We ran r2SCAN+rVV10 on InGa3(BO3)4 in #148 and found that its K0 is 209 GPa.
We ran DFT-HSE06 on ZnInGaP4H4 in #113 and found that its computed band-gap energy is 2.59 eV.